Relaxed structures from a DFT study of Si on Hf's site near the interface of monoclinic HfO2(001) on amorphous SiO2

They can include metastable forms and reference structures, such as a clean host or a free molecule. Learned potentials proposed many of the starting structures, and made any amorphous part.

A periodic cell (Hf49O178Si40), relaxed in HSE06:
267
Lattice="11.4649 0 0 0.1224 11.5557 0 0 0 26.6217" pbc="T T T"
O 0.529 4.042 0.047
O 10.504 1.821 0.054
O 1.053 6.666 0.069
O 7.924 8.893 0.145
O 3.506 11.317 0.136
O 5.786 4.465 0.228
O 2.925 8.673 0.152
Si 4.646 5.707 0.421
O 2.788 2.273 0.481
O 0.588 9.229 0.492
O 7.429 0.269 0.594
O 9.613 5.242 0.584
Hf 5.671 11.338 0.647
O 5.597 6.948 0.674
Hf 10.044 8.998 0.948
Hf 7.675 4.561 1.134
Hf 0.759 2.22 1.219
Hf 9.104 0.798 1.353
Hf 4.622 3.032 1.453
O 3.794 4.972 1.615
Hf 0.21 5.62 1.559
Hf 2.408 10.012 1.564
O 8.217 2.758 1.653
Hf 6.841 8.03 1.717
O 1.186 0.322 1.767
O 5.821 9.72 1.872
O 10.627 7.341 1.992
O 5.452 1.415 2.38
O 7.735 6.114 2.427
O 10.072 10.704 2.37
O 0.947 3.762 2.528
O 10.776 1.772 2.699
O 6.264 4.009 2.723
O 8.604 8.643 2.726
O 3.209 8.508 2.759
O 3.859 10.995 2.792
O 1.614 6.245 2.906
O 8.136 0.607 3.244
O 3.487 2.864 3.173
O 10.361 5.127 3.243
O 1.116 9.729 3.244
O 5.885 7.579 3.474
Hf 0.321 11.553 3.616
Hf 7.129 2.314 3.658
Hf 2.57 4.669 3.735
Hf 9.524 6.953 3.709
Hf 4.782 9.348 3.756
Hf 3.943 1.035 4.046
Hf 10.852 3.372 4.132
Hf 1.777 7.958 4.136
Hf 8.65 10.324 4.078
Hf 6.295 5.683 4.158
O 1.913 0.791 4.413
O 6.651 10.055 4.441
O 8.838 3.071 4.454
O 4.312 5.371 4.474
O 11.212 7.57 4.579
O 5.851 1.347 5.018
O 10.52 10.58 5.033
O 1.303 3.672 5.096
O 8.205 5.94 5.092
O 3.668 8.245 5.237
O 11.142 1.493 5.325
O 6.59 3.793 5.34
O 2.079 6.083 5.438
O 8.945 8.403 5.375
O 4.362 10.745 5.353
O 3.575 2.076 5.886
O 1.359 9.006 5.914
O 8.268 11.331 5.898
O 10.49 4.381 5.953
O 5.958 6.591 6.031
Hf 1.575 1.744 6.28
Hf 8.475 4.072 6.319
Hf 10.845 8.637 6.334
Hf 6.283 10.967 6.279
Hf 3.932 6.374 6.39
Hf 9.897 0.435 6.69
Hf 5.306 2.763 6.703
Hf 0.76 5.079 6.794
Hf 7.697 7.361 6.773
Hf 3.102 9.661 6.767
O 2.138 11.465 7.049
O 8.951 2.248 7.105
O 4.369 4.541 7.146
O 6.708 9.134 7.096
O 11.312 6.873 7.238
O 6.194 1.059 7.641
O 10.87 10.297 7.635
O 1.638 3.363 7.708
O 8.565 5.664 7.747
O 3.993 7.958 7.803
O 0.09 1.3 7.942
O 4.783 10.521 7.934
O 7.01 3.637 7.966
O 2.444 5.919 8.048
O 9.348 8.203 8.034
O 8.809 0.09 8.498
O 4.269 2.433 8.524
O 1.996 9.308 8.513
O 11.149 4.72 8.616
O 6.661 7.041 8.668
Hf 7.901 1.882 8.88
Hf 5.666 8.812 8.942
Hf 1.078 11.124 8.871
Hf 3.32 4.213 8.97
Hf 10.226 6.525 9.066
Hf 4.694 0.602 9.277
Hf 9.371 9.849 9.348
Hf 0.153 2.903 9.368
Hf 7.095 5.212 9.417
Hf 2.488 7.557 9.464
O 2.699 0.261 9.668
O 7.39 9.537 9.732
O 9.628 2.449 9.851
O 5.093 4.901 9.858
O 0.521 7.107 9.927
O 6.58 0.851 10.239
O 11.246 10.142 10.196
O 2.015 3.187 10.304
O 8.955 5.375 10.374
O 4.427 7.745 10.404
O 0.459 1.001 10.546
O 7.327 3.298 10.512
O 5.135 10.234 10.514
O 2.832 5.607 10.636
O 9.689 7.909 10.741
O 4.312 1.628 11.06
O 2.106 8.835 11.114
O 8.964 10.963 11.128
O 11.245 3.876 11.247
Hf 2.317 1.214 11.525
O 6.718 6.129 11.518
Hf 9.209 3.636 11.569
Hf 4.712 5.929 11.624
Hf 7.058 10.463 11.6
Hf 0.109 8.246 11.717
Hf 6.124 2.206 11.78
Hf 10.751 11.535 11.828
Hf 3.85 9.469 11.901
Hf 1.55 4.595 12.028
O 3.017 11.145 12.344
Hf 8.407 7.041 12.398
O 7.525 8.771 12.387
O 5.008 3.862 12.481
O 1.459 6.867 12.573
O 11.005 9.838 12.707
O 9.63 1.653 12.787
O 2.54 2.895 12.848
O 7.197 0.68 12.867
O 7.611 3.078 13.023
O 4 7.71 13.003
O 9.342 4.95 13.075
O 5.451 10.515 13.083
O 0.679 0.644 13.159
O 10.483 7.07 13.192
O 3.286 5.387 13.267
Si 3.997 3.12 13.54
O 4.776 1.609 13.598
Si 8.242 1.712 13.631
O 0.464 4.773 13.649
Si 2.714 6.877 13.588
Si 10.578 5.573 13.939
Si 5.028 0.062 14.23
O 1.594 9.809 14.269
O 8.079 6.931 14.383
Si 0.814 11.267 14.469
O 3.915 3.541 15.053
O 2.302 7.392 15.066
O 10.781 10.999 15.077
O 3.918 11.064 15.072
O 8.191 1.69 15.254
O 6.134 0.253 15.379
O 10.399 5.348 15.539
Si 1.615 8.785 15.538
O 8.967 9.097 15.603
O 1.502 0.39 15.72
Si 8.24 7.644 15.8
O 11.54 8.627 15.972
Si 10.363 9.756 16.038
Si 6.892 1.385 16.226
Si 2.895 11.116 16.3
O 5.996 2.731 16.448
Si 4.606 3.577 16.496
O 6.786 7.827 16.458
O 2.466 9.584 16.673
O 4.785 5.143 16.826
O 9.054 6.866 16.998
Si 10.271 5.813 17.08
O 3.514 2.95 17.496
O 10.271 10.297 17.54
O 3.397 0.307 17.573
O 0.186 6.508 17.56
O 7.225 0.77 17.682
O 4.589 7.7 17.691
Si 6.095 8.314 17.813
O 6.327 9.901 17.878
Si 4.222 6.141 17.973
O 10.027 4.662 18.242
O 2.647 5.981 18.181
Si 3.068 1.681 18.37
O 1.499 1.703 18.714
Si 7.048 11.086 18.709
Si 1.21 6.351 18.79
Si 10.076 10.575 19.102
O 6.667 7.719 19.225
O 5.01 5.672 19.303
O 8.476 10.689 19.376
O 10.745 0.37 19.473
O 1.307 7.712 19.631
O 3.978 1.731 19.685
Si 10.721 4.367 19.711
O 0.659 5.172 19.748
Si 0.394 1.457 19.875
O 5.969 11.407 19.863
O 11.031 2.824 20.026
O 10.745 9.385 19.979
Si 6.166 6.46 20.097
O 7.412 5.497 20.385
Si 0.732 8.904 20.528
O 1.825 10.109 20.464
Si 4.821 0.787 20.675
O 9.808 4.85 20.962
O 1.2 0.983 21.22
O 5.813 1.726 21.52
O 5.486 6.848 21.529
O 3.816 11.532 21.541
Si 8.348 4.998 21.599
Si 2.213 11.215 21.595
O 5.228 4.214 22.008
O 7.748 3.572 22.146
O 0.598 8.452 22.079
Si 6.243 3.002 22.377
Si 5.039 5.715 22.588
O 8.317 6.117 22.796
O 1.764 10.58 23.034
O 3.548 5.879 23.137
Si 0.826 9.284 23.453
O 6.078 2.47 23.91
O 5.982 5.81 23.902
O 10.855 9.771 23.998
Si 7.394 6.537 24.071
O 10.17 0.671 24.294
O 7.166 8.101 24.325
O 11.363 2.946 24.386
O 1.65 4.86 24.399
Si 3.204 5.136 24.534
O 8.332 10.358 24.467
O 3.595 1.297 24.617
O 1.443 8.366 24.616
O 4.022 3.764 24.75
O 10.586 5.388 24.774
Si 9.854 10.736 24.788
Si 4.807 2.37 24.88
Si 0.312 4.354 25.08
Si 11.135 1.579 25.173
Si 7.313 9.402 25.3
O 8.058 5.883 25.426
O 1.15 1.001 25.654
O 5.968 10.197 25.658
O 3.677 6.01 25.797
Si 9.637 6.141 25.831
Si 2.764 1.026 25.985
O 9.989 7.671 25.998
Si 1.516 8.144 26.236
O 5.274 1.904 26.383
O 9.982 10.768 26.407

A periodic cell (Hf49O178Si40, charge -1, net moment 1 μB), relaxed in HSE06:
267
Lattice="11.4649 0 0 0.1224 11.5557 0 0 0 26.6217" pbc="T T T"
O 10.517 1.804 0.077
O 0.519 4.04 0.056
O 1.061 6.666 0.078
O 2.922 8.684 0.146
O 7.898 8.855 0.107
O 3.503 11.324 0.144
O 5.757 4.487 0.326
O 2.777 2.281 0.467
Si 4.615 5.698 0.481
O 0.591 9.229 0.521
O 7.446 0.197 0.61
O 9.612 5.284 0.56
O 5.49 6.993 0.734
Hf 5.673 11.35 0.671
Hf 10.036 8.991 0.951
Hf 0.772 2.223 1.233
Hf 7.754 4.502 1.317
Hf 9.108 0.766 1.373
Hf 4.643 3.041 1.475
Hf 0.19 5.621 1.553
Hf 2.411 10.013 1.571
O 8.202 2.626 1.7
O 3.711 4.967 1.653
Hf 6.817 8.026 1.703
O 1.192 0.322 1.777
O 5.815 9.733 1.891
O 10.624 7.345 2.006
O 5.439 1.378 2.381
O 10.101 10.695 2.389
O 0.932 3.775 2.531
O 7.708 6.205 2.454
O 10.793 1.77 2.721
O 8.602 8.668 2.715
O 6.108 3.961 2.766
O 3.206 8.498 2.763
O 3.844 10.985 2.811
O 1.582 6.25 2.92
O 3.454 2.839 3.176
O 10.312 5.109 3.224
O 8.137 0.573 3.268
O 1.124 9.729 3.261
O 5.876 7.586 3.495
Hf 7.175 2.341 3.643
Hf 0.329 11.551 3.625
Hf 2.593 4.676 3.7
Hf 9.503 6.96 3.7
Hf 4.785 9.339 3.759
Hf 3.961 1.034 4.04
Hf 10.869 3.375 4.137
Hf 6.318 5.666 4.144
Hf 1.773 7.955 4.136
Hf 8.655 10.317 4.083
O 1.925 0.782 4.429
O 8.885 3.01 4.521
O 4.317 5.375 4.483
O 6.654 10.053 4.458
O 11.202 7.568 4.585
O 5.863 1.353 5.026
O 1.318 3.671 5.096
O 8.222 5.933 5.111
O 10.527 10.574 5.051
O 3.666 8.243 5.245
O 11.16 1.487 5.343
O 6.622 3.797 5.354
O 2.084 6.087 5.442
O 8.939 8.399 5.378
O 4.367 10.74 5.366
O 3.589 2.076 5.893
O 1.36 9.005 5.925
O 8.279 11.324 5.922
O 10.507 4.4 5.955
O 5.969 6.584 6.034
Hf 1.592 1.744 6.274
Hf 8.495 4.069 6.323
Hf 10.847 8.637 6.329
Hf 6.29 10.973 6.274
Hf 3.946 6.371 6.376
Hf 9.907 0.435 6.693
Hf 5.324 2.759 6.691
Hf 0.778 5.082 6.784
Hf 7.699 7.356 6.768
Hf 3.109 9.659 6.762
O 8.98 2.253 7.14
O 4.38 4.538 7.149
O 6.711 9.131 7.103
O 2.147 11.464 7.061
O 11.323 6.874 7.246
O 10.878 10.298 7.647
O 6.21 1.064 7.653
O 1.649 3.368 7.713
O 8.577 5.668 7.764
O 4.003 7.96 7.807
O 4.791 10.525 7.941
O 0.104 1.301 7.954
O 7.024 3.638 7.976
O 9.356 8.205 8.036
O 2.456 5.921 8.051
O 8.822 0.091 8.514
O 4.278 2.43 8.525
O 2.004 9.307 8.52
O 11.154 4.718 8.621
O 6.665 7.039 8.676
Hf 7.912 1.881 8.884
Hf 5.674 8.812 8.935
Hf 1.087 11.123 8.87
Hf 3.33 4.209 8.96
Hf 10.237 6.525 9.057
Hf 4.706 0.604 9.273
Hf 9.381 9.848 9.344
Hf 0.162 2.904 9.364
Hf 7.105 5.211 9.413
Hf 2.498 7.556 9.454
O 2.711 0.256 9.676
O 7.4 9.538 9.734
O 9.639 2.443 9.872
O 5.101 4.898 9.862
O 0.531 7.11 9.929
O 6.587 0.847 10.249
O 11.255 10.137 10.205
O 2.021 3.184 10.305
O 8.959 5.383 10.392
O 4.431 7.741 10.409
O 7.336 3.297 10.519
O 5.145 10.231 10.518
O 0.469 0.997 10.551
O 2.838 5.603 10.637
O 9.697 7.912 10.74
O 4.32 1.632 11.063
O 2.113 8.842 11.115
O 8.971 10.961 11.136
O 11.254 3.88 11.252
Hf 2.327 1.211 11.518
O 6.72 6.13 11.522
Hf 9.218 3.637 11.57
Hf 4.718 5.931 11.617
Hf 7.067 10.46 11.597
Hf 0.118 8.256 11.708
Hf 6.133 2.205 11.78
Hf 10.756 11.537 11.826
Hf 3.854 9.47 11.898
Hf 1.558 4.594 12.019
Hf 8.417 7.036 12.376
O 7.537 8.767 12.385
O 3.029 11.149 12.357
O 5.015 3.858 12.489
O 1.465 6.876 12.572
O 11.017 9.844 12.715
O 9.637 1.649 12.801
O 2.543 2.893 12.844
O 7.201 0.679 12.875
O 7.617 3.078 13.03
O 4.006 7.72 13.01
O 9.355 4.946 13.083
O 5.462 10.506 13.088
O 0.681 0.647 13.162
O 10.489 7.074 13.184
O 3.293 5.393 13.265
Si 3.999 3.109 13.534
O 4.777 1.601 13.6
Si 8.246 1.712 13.635
Si 2.72 6.881 13.584
O 0.481 4.78 13.65
Si 10.594 5.58 13.93
Si 5.029 0.054 14.227
O 1.6 9.808 14.27
O 8.073 6.924 14.366
Si 0.813 11.263 14.464
O 3.898 3.52 15.05
O 2.308 7.391 15.067
O 10.783 10.995 15.084
O 3.923 11.053 15.075
O 8.187 1.692 15.261
O 6.13 0.251 15.383
O 10.416 5.368 15.533
Si 1.619 8.783 15.535
O 8.969 9.083 15.601
O 1.503 0.389 15.716
Si 8.223 7.637 15.78
O 11.542 8.62 15.963
Si 10.363 9.745 16.034
Si 6.886 1.385 16.227
Si 2.893 11.114 16.296
O 6.766 7.844 16.427
O 5.988 2.733 16.45
Si 4.594 3.575 16.488
O 2.459 9.584 16.676
O 4.761 5.149 16.793
O 9.007 6.84 16.986
Si 10.248 5.815 17.071
O 3.508 2.956 17.5
O 10.268 10.279 17.539
O 3.396 0.31 17.567
O 0.128 6.551 17.586
O 7.216 0.768 17.685
O 4.566 7.706 17.653
Si 6.075 8.311 17.788
Si 4.183 6.15 17.93
O 6.316 9.896 17.878
O 2.603 6.001 18.117
O 10.026 4.635 18.205
Si 3.064 1.681 18.367
O 1.494 1.699 18.708
Si 7.04 11.081 18.709
Si 1.185 6.361 18.781
Si 10.073 10.565 19.1
O 6.634 7.693 19.192
O 4.943 5.67 19.269
O 8.472 10.681 19.369
O 10.74 0.364 19.463
O 1.311 7.704 19.645
O 3.974 1.728 19.681
Si 10.709 4.357 19.682
O 0.651 5.16 19.721
Si 0.388 1.451 19.869
O 5.964 11.404 19.865
O 11.022 2.818 20.015
O 10.747 9.38 19.979
Si 6.119 6.432 20.06
O 7.355 5.444 20.306
Si 0.733 8.902 20.537
O 1.825 10.108 20.465
Si 4.821 0.792 20.677
O 9.774 4.858 20.903
O 1.194 0.98 21.213
O 5.819 1.74 21.502
Si 8.312 5.017 21.537
O 5.449 6.829 21.489
O 3.812 11.539 21.54
Si 2.211 11.215 21.599
O 5.21 4.21 22.014
O 7.737 3.602 22.135
O 0.598 8.452 22.085
Si 6.24 3.01 22.381
Si 5.03 5.719 22.588
O 8.279 6.206 22.652
O 1.758 10.581 23.032
O 3.55 5.886 23.162
Si 0.813 9.29 23.462
O 6.094 2.445 23.899
O 6.009 5.848 23.86
Si 7.408 6.622 23.975
O 10.834 9.782 23.973
O 7.123 8.18 24.228
O 10.166 0.675 24.307
O 11.339 2.949 24.402
O 1.678 4.801 24.408
O 8.319 10.391 24.477
O 3.611 1.304 24.626
Si 3.223 5.121 24.557
O 1.423 8.38 24.629
O 4.077 3.769 24.736
O 10.634 5.422 24.767
Si 9.845 10.741 24.794
Si 4.835 2.365 24.895
Si 0.317 4.353 25.089
Si 11.135 1.577 25.19
O 8.125 6.006 25.276
Si 7.285 9.421 25.282
O 1.155 0.989 25.633
O 5.947 10.216 25.658
O 3.665 5.984 25.829
Si 9.647 6.175 25.801
Si 2.765 1.03 25.987
O 10.042 7.699 26
Si 1.509 8.149 26.252
O 5.302 1.905 26.392
O 9.992 10.752 26.408

A periodic cell (Hf49O178Si40, charge -2), relaxed in HSE06:
267
Lattice="11.4649 0 0 0.1224 11.5557 0 0 0 26.6217" pbc="T T T"
O 10.545 1.857 0.103
O 0.628 4.041 0.128
O 2.936 8.742 0.137
O 3.536 11.352 0.114
O 1.117 6.696 0.154
O 7.957 9.034 0.161
O 7.35 6.459 0.27
O 2.832 2.3 0.536
O 5.73 4.51 0.467
O 9.683 5.217 0.459
O 0.59 9.243 0.545
O 7.423 0.222 0.676
Hf 5.676 11.24 0.669
Si 4.697 5.912 0.831
Hf 9.989 9 0.945
Hf 7.689 4.727 1.191
Hf 0.799 2.229 1.27
Hf 9.086 0.845 1.393
Hf 4.665 3.058 1.514
Hf 0.197 5.628 1.577
Hf 6.839 7.777 1.596
Hf 2.425 10.034 1.579
O 8.215 2.73 1.726
O 1.218 0.322 1.8
O 3.684 4.904 1.803
O 5.753 9.53 1.754
O 10.593 7.336 2.009
O 5.483 1.413 2.448
O 10.083 10.696 2.403
O 0.939 3.762 2.586
O 10.806 1.766 2.741
O 7.796 6.045 2.707
O 8.556 8.614 2.711
O 6.25 4.006 2.848
O 3.203 8.493 2.758
O 3.938 10.979 2.754
O 1.586 6.248 2.953
O 3.486 2.811 3.249
O 8.174 0.595 3.298
O 10.363 5.125 3.27
O 1.147 9.733 3.277
O 5.937 7.535 3.511
Hf 7.169 2.319 3.648
Hf 0.326 11.539 3.631
Hf 2.619 4.661 3.704
Hf 9.505 6.958 3.725
Hf 4.841 9.268 3.692
Hf 3.992 1 4.051
Hf 1.787 7.948 4.141
Hf 8.663 10.286 4.053
Hf 10.874 3.374 4.152
Hf 6.323 5.655 4.238
O 1.939 0.754 4.439
O 6.657 10.081 4.408
O 8.866 3.073 4.513
O 4.322 5.363 4.544
O 11.219 7.581 4.598
O 5.877 1.325 5.065
O 1.322 3.645 5.135
O 10.536 10.549 5.059
O 8.244 5.932 5.23
O 3.686 8.212 5.238
O 11.155 1.466 5.349
O 4.378 10.698 5.343
O 6.621 3.776 5.421
O 8.943 8.399 5.388
O 2.077 6.077 5.471
O 3.604 2.032 5.931
O 1.378 8.994 5.942
O 8.287 11.289 5.923
O 10.518 4.37 5.997
O 5.968 6.581 6.11
Hf 1.601 1.732 6.269
Hf 10.861 8.631 6.327
Hf 6.297 10.965 6.253
Hf 8.503 4.063 6.354
Hf 3.938 6.36 6.398
Hf 9.908 0.412 6.69
Hf 5.328 2.738 6.716
Hf 3.131 9.649 6.745
Hf 0.789 5.063 6.795
Hf 7.721 7.346 6.803
O 8.977 2.226 7.143
O 6.711 9.121 7.101
O 2.156 11.447 7.069
O 4.376 4.518 7.175
O 11.32 6.859 7.258
O 6.223 1.044 7.675
O 1.662 3.355 7.742
O 10.888 10.288 7.66
O 8.591 5.651 7.833
O 4.01 7.96 7.82
O 4.795 10.523 7.941
O 0.114 1.293 7.962
O 7.039 3.626 8.016
O 9.364 8.199 8.047
O 2.464 5.918 8.073
O 8.837 0.081 8.527
O 2.016 9.299 8.525
O 4.296 2.421 8.563
O 11.17 4.71 8.655
O 6.685 7.041 8.719
Hf 7.925 1.867 8.895
Hf 5.684 8.809 8.932
Hf 1.103 11.112 8.866
Hf 3.338 4.198 8.972
Hf 10.249 6.516 9.067
Hf 4.723 0.588 9.281
Hf 9.395 9.838 9.35
Hf 0.176 2.889 9.372
Hf 7.12 5.204 9.442
Hf 2.508 7.558 9.455
O 2.724 0.245 9.689
O 7.408 9.548 9.733
O 9.65 2.439 9.888
O 5.11 4.894 9.877
O 0.543 7.112 9.94
O 11.267 10.13 10.218
O 6.601 0.838 10.268
O 2.033 3.169 10.328
O 4.435 7.736 10.42
O 7.353 3.291 10.547
O 8.97 5.395 10.452
O 5.154 10.224 10.524
O 0.481 0.989 10.561
O 2.841 5.592 10.65
O 9.705 7.921 10.739
O 4.335 1.612 11.086
O 2.122 8.848 11.123
O 8.98 10.958 11.147
O 11.266 3.864 11.274
Hf 2.341 1.2 11.524
O 6.721 6.118 11.539
Hf 9.233 3.629 11.593
Hf 4.721 5.929 11.62
Hf 7.077 10.454 11.599
Hf 0.129 8.265 11.704
Hf 6.144 2.199 11.792
Hf 10.764 11.536 11.829
Hf 3.862 9.466 11.903
Hf 1.573 4.579 12.022
Hf 8.426 7.021 12.36
O 7.547 8.755 12.375
O 3.038 11.143 12.379
O 5.02 3.847 12.5
O 1.471 6.888 12.582
O 11.027 9.848 12.729
O 9.642 1.64 12.825
O 7.207 0.67 12.895
O 2.55 2.881 12.861
O 4.014 7.723 13.022
O 7.621 3.072 13.055
O 9.374 4.926 13.118
O 5.473 10.496 13.099
O 0.679 0.639 13.176
O 10.491 7.071 13.169
O 3.301 5.394 13.269
Si 4.008 3.097 13.544
O 4.783 1.591 13.623
Si 2.728 6.881 13.586
Si 8.248 1.705 13.655
O 0.504 4.784 13.659
Si 10.619 5.589 13.926
Si 5.033 0.042 14.237
O 1.606 9.795 14.276
O 8.046 6.912 14.35
Si 0.807 11.243 14.466
O 3.912 3.526 15.055
O 2.324 7.38 15.077
O 3.927 11.033 15.084
O 10.783 10.967 15.104
O 8.181 1.686 15.283
O 6.126 0.242 15.403
O 10.47 5.434 15.534
Si 1.627 8.768 15.537
O 8.977 9.036 15.617
O 1.5 0.375 15.716
Si 8.181 7.612 15.769
O 11.55 8.589 15.955
Si 10.368 9.707 16.042
Si 6.879 1.378 16.247
Si 2.889 11.102 16.297
O 6.726 7.881 16.4
O 5.977 2.725 16.48
Si 4.584 3.573 16.504
O 2.451 9.577 16.685
O 4.737 5.146 16.822
O 8.902 6.759 16.976
Si 10.203 5.815 17.069
O 3.481 2.947 17.493
O 3.393 0.3 17.567
O 4.514 7.718 17.603
O 10.275 10.23 17.552
O 7.215 0.753 17.7
O 11.449 6.641 17.687
Si 6.027 8.309 17.772
Si 4.09 6.176 17.9
O 6.281 9.892 17.912
O 2.496 6.05 18
O 10.044 4.558 18.121
Si 3.053 1.669 18.366
O 1.484 1.676 18.709
Si 7.033 11.069 18.728
Si 1.126 6.375 18.784
Si 10.074 10.532 19.109
O 6.555 7.652 19.165
O 4.749 5.726 19.298
O 8.469 10.648 19.368
O 10.734 0.337 19.462
Si 10.693 4.317 19.619
O 3.971 1.726 19.67
O 0.638 5.12 19.677
O 1.319 7.671 19.706
Si 0.38 1.427 19.872
O 5.982 11.426 19.897
O 11.007 2.792 20.008
Si 6.008 6.404 20.04
O 10.755 9.36 19.997
O 7.205 5.339 20.166
O 1.834 10.093 20.483
Si 0.739 8.889 20.575
Si 4.825 0.82 20.689
O 9.695 4.86 20.759
O 1.188 0.963 21.214
Si 8.233 5.053 21.389
O 3.695 0 21.542
O 5.796 1.804 21.495
O 5.419 6.825 21.491
Si 2.221 11.21 21.611
O 7.71 3.673 22.107
O 5.169 4.246 22.112
O 0.597 8.463 22.124
O 8.202 6.374 22.332
Si 6.232 3.052 22.408
Si 5.076 5.773 22.675
O 1.792 10.58 23.049
O 3.67 6.023 23.383
Si 0.827 9.306 23.498
O 6.162 5.908 23.846
Si 7.585 6.65 23.837
O 6.16 2.42 23.904
O 10.865 9.844 23.994
O 10.232 0.747 24.324
O 7.349 8.178 24.271
O 11.407 3.032 24.449
O 8.364 10.484 24.481
O 3.637 1.449 24.649
O 1.949 4.678 24.571
O 1.422 8.384 24.659
Si 3.433 5.21 24.78
O 11.001 5.584 24.825
O 8.539 5.784 24.766
Si 9.891 10.818 24.822
O 4.355 3.897 24.868
Si 4.935 2.415 24.955
Si 11.181 1.656 25.223
Si 0.513 4.384 25.161
Si 7.385 9.459 25.296
O 5.99 10.203 25.606
O 1.2 1.066 25.678
Si 9.773 6.162 25.723
Si 2.819 1.099 26.009
O 10.018 7.709 26.001
O 3.805 6.084 26.061
Si 1.517 8.175 26.288
O 5.354 1.901 26.439
O 10.033 10.815 26.43
